First-principles data

rutile TiO2 supercell (8 formula units) with 2 Al and 2 Sb substituting for Ti atoms, lowest arrangement found, stress-free, space group Cmmm; r2SCAN+rVV10 (remark: not checked against measurements); largest displacement of O from its ideal site 0.05 Å
SrTiO3 (perovskite, 8 f.u. cell, 1 Al in place of Ti, 1 F in place of O), lowest in energy of the arrangements tried, cell shape and volume relaxed, space group P1; r2SCAN+rVV10 (remark: not checked against measurements; its symmetry isn't settled); largest displacement of O from its ideal site 0.15 Å; largest displacement of F from its ideal site 0.07 Å